* GaN, F–F complex (FN–FN), charge +1, spin 1/2, about C1 symmetry, nucleus: Ga with 3 N at 1.93 to 1.96 Å, 3.09 Å from the atom with the most spin: r²SCAN on HSE06 geometries (remark: this charge is never the stable one; the isotropic part lacks core polarization; in a test radical the isotropic part was over 25% off the all-electron value) isotropic ⁶⁹Ga hyperfine coupling a 572 MHz, axial ⁶⁹Ga hyperfine coupling b (A∥ = a + 2b) 29.8 MHz
* beta-Ga2O3 [C2/m], Mo-for-Ga substitution (MoGa), charge 0, spin 3/2, on the Ga site with 6 O at a mean 2.00 Å, about Cs symmetry, nucleus: Ga with 4 O at 1.82 to 1.86 Å, 3.37 Å from the atom with the most spin, mean of 2 alike: r²SCAN on HSE06 geometries (remark: the isotropic part lacks core polarization; in a test radical the isotropic part was over 25% off the all-electron value) isotropic ⁶⁹Ga hyperfine coupling a 26.0 MHz, axial ⁶⁹Ga hyperfine coupling b (A∥ = a + 2b) 0.91 MHz